DFT results

4H-SiC (space group P63mc), B-Al pair (B_C–Al_Si), 4H polytype, charge +1, spin 1/2, on the hexagonal site of Si and the quasi-cubic site of C, about Cs symmetry, nucleus: Si with 3 C at 1.87 to 1.90 Å and 1 B at 1.93 Å, 1.93 Å from the atom with the most spin; r2SCAN on HSE06 geometries (remark: this charge is never the stable one; probably depends on the cell's size; a mean over unlike nuclei or directions); site spin magnetisation (Voronoi-cell integration) 0.000 electrons
HfO2 (space group Pca21), Ta-Mg pair (Ta_Hf–Mg_Hf), charge 0, spin 1/2, about C1 symmetry, nucleus: Ta with 7 O at 1.86 to 2.22 Å, part of the defect, 3.49 Å from the atom with the most spin; DFT-HSE06 (remark: this charge is never the stable one; the electron may be partly the host's own); site spin magnetisation (Voronoi-cell integration) -0.001 electrons; d-orbital spin population in the atom's PAW sphere -0.001 electrons